triclinic ScAl₅As₅Se (space group P1, #1) by MACE-MPA-0 (machine-learned potential) -> shear modulus (Hill average) 41.45 GPa, Young's modulus (Hill average) 105.8 GPa, highest zone-centre vibration of the computed cell 277.4 cm⁻¹, energy of mixing from Sc6As5Se and Al6As5Se in the C2/m structure 50.92 meV/atom, Poisson's ratio (Hill average) 0.276, longitudinal speed of sound in a polycrystal 5.388 km/s
triclinic ZnIn₂VO₆ (space group P1, #1), neutral antisite vanadium on the In sublattice (site 1 of 2), 30-site supercell by PBEsol+U -> net spin moment of the cell 5 μB, largest spin moment on one atom 1.837 μB
monoclinic Pt₄Ni₃Al₂ (space group C2/m, #12), neutral antisite Al on the Ni sublattice (next to 3 Al, 3 Ni and 6 Pt), 36-site supercell by HISS -> density of states within about 0.4 eV of the Fermi level 0.450 states/eV per atom
monoclinic ZnSnPSb(010) surface (space group Cc, #9), 8.4 Å thick film by HSE06 -> theoretical band gap 1.00 eV
Ba3Ge4 (space group Immm), (010) surface, 10.0 Å film by PBEsol -> density of states within about 0.2 eV of the Fermi level 0.560 states/eV per atom
orthorhombic ordered Al₀.₅Ga₀.₅O (space group Imm2, #44) by MACE-MPA-0 (machine-learned potential) -> shear modulus (Hill average) 48.93 GPa, Young's modulus (Hill average) 128.9 GPa, Poisson's ratio (Hill average) 0.317, longitudinal speed of sound in a polycrystal 6.728 km/s, transverse speed of sound in a polycrystal 3.482 km/s, elastic Debye temperature 490.5 K
trigonal Sr₃Ag₂Zn₂P₄ (space group P3̄m1, #164), Sb-for-P substitution (3-fold site), 1 out of 12 by r2SCAN (remark: doubtful) -> density of states within about 0.4 eV of the Fermi level 0.096 states/eV per atom
PdNi3 (space group P4/mmm), (110) surface, 7.3 Å film by PBEsol+DMFT -> largest lasting moment of a d shell in the paramagnet 0.815 μB, largest instantaneous moment of a d shell 1.049 μB, mass enhancement of the quasiparticles 4.380
rhombohedral BaPd₂Au(112̄0) surface (space group R3̄m, #166), 4.6 Å thick film by PBEsol -> surface energy 1.06 J/m2
rhombohedral Ta₃TiVC₅ (space group R3m, #160), neutral C monovacancy (site 3 of 5), pure-element reservoirs, 40-atom supercell by MACE-MPA-0 (machine-learned potential) -> formation energy 0.75 eV
orthorhombic ReCl₂Br₂ (space group Immm, #71), neutral antisite Cl on the Br sublattice (site 1 of 2), pure-element reservoirs, 30-atom supercell by MACE-MPA-0+D3(BJ) (machine-learned potential) -> formation energy -0.33 eV
MgAgCu2 (space group I-4m2) by HSE06 -> theoretical band gap 0.00 eV